DFT results

HSE06 on r2SCAN geometries run on In-Ga-O in the amorphous phase (In:Ga at. ratio 1:1), Ga atom (bonded to 4 O; 3.90 Å from the defect) at an O vacancy holding two H (charge 0; as two H on metals; the missing O was bonded to 2 In and 1 Ga; nearest metals Ga at 1.9 Å, In at 2.1 Å, In at 2.2 Å, Ga at 3.6 Å and In at 3.7 Å) (remark: such values missed their lab check; a learned potential made the glass) finished: ⁷¹Ga NMR quadrupolar coupling parameter C_Q = 26.5 MHz
r2SCAN with semicore states run on low-density a-InGaZnO4 model with ρ = 5.53 g·cm⁻³, Ga atom (bonded to 4 O at 1.82 to 1.85 Å), pristine, quenched model 8 (remark: such values missed their lab check; a learned potential made the glass) finished: ⁷¹Ga NMR quadrupolar coupling parameter C_Q = -8.4 MHz
r²SCAN run on amorphous Ga2O3, Ga atom (bonded to 5 O; 3.08 Å from the defect) at interstitial H (charge -1; as H on metal; nearest metals Ga at 1.5 Å, Ga at 3.0 Å, Ga at 3.1 Å, Ga at 3.1 Å and Ga at 3.2 Å) (remark: such values missed their lab check; a learned potential made the glass; usually not the lowest form at this charge) finished: ⁷¹Ga NMR quadrupolar coupling parameter C_Q = -16.7 MHz, EFG asymmetry parameter η = 0.74
HSE06 on r2SCAN geometries run on amorphous indium gallium zinc oxide with an atomic ratio of In:Ga:Zn = 1:2:1, Ga atom (bonded to 4 O; 3.50 Å from the defect) at an O vacancy (charge 0; the missing O was bonded to 1 In, 2 Ga and 1 Zn; nearest metals In at 1.4 Å, Ga at 1.8 Å, Zn at 2.5 Å, Ga at 2.5 Å and Ga at 3.5 Å) (remark: such values missed their lab check; a learned potential made the glass; the sign means little, as η is near 1) finished: ⁷¹Ga NMR quadrupolar coupling parameter C_Q = -20.0 MHz
r²SCAN run on amorphous Ga-Zn oxide (Ga:Zn = 2:1), Ga atom (bonded to 4 O; 3.31 Å from the defect) at an O vacancy holding one H (charge +1; as H on metal; the missing O was bonded to 3 Ga; nearest metals Ga at 1.8 Å, Ga at 2.0 Å, Ga at 2.3 Å, Ga at 3.3 Å and Zn at 3.4 Å) (remark: such values missed their lab check; a learned potential made the glass) finished: ⁷¹Ga NMR quadrupolar coupling parameter C_Q = 18.5 MHz, EFG asymmetry parameter η = 0.72
r²SCAN run on amorphous indium gallium zinc oxide with an atomic ratio of In:Ga:Zn = 3:1:1, Ga atom (bonded to 5 O at 1.85 to 1.99 Å), pristine, quenched model 2 (remark: such values missed their lab check; a learned potential made the glass; the sign means little, as η is near 1) finished: ⁷¹Ga NMR quadrupolar coupling parameter C_Q = 14.6 MHz, EFG asymmetry parameter η = 0.99
r²SCAN run on amorphous In-Ga-Zn oxide (In:Ga:Zn = 4:2:3), Ga atom (bonded to 4 O at 1.79 to 1.94 Å), defect-free, quenched sample 6 (remark: such values missed their lab check; a learned potential made the glass; the sign means little, as η is near 1) finished: ⁷¹Ga NMR quadrupolar coupling parameter C_Q = 26.2 MHz, EFG asymmetry parameter η = 0.99
r²SCAN run on amorphous indium gallium zinc oxide with an atomic ratio of In:Ga:Zn = 1:3:2, Ga atom (neighbours O at 1.83, 1.93, 1.95 and 2.01 Å; H at 1.81 Å; nearest metal Zn at 2.89 Å; 1.81 Å from the defect) at an O vacancy holding two H (charge +2; as one H on metal and a hydroxyl; the missing O was bonded to 2 In and 1 Ga; nearest metals Ga at 1.9 Å, In at 2.1 Å, In at 2.2 Å, Ga at 3.2 Å and Ga at 3.2 Å) (remark: such values missed their lab check; a learned potential made the glass) finished: ⁷¹Ga NMR quadrupolar coupling parameter C_Q = 7.3 MHz, EFG asymmetry parameter η = 0.69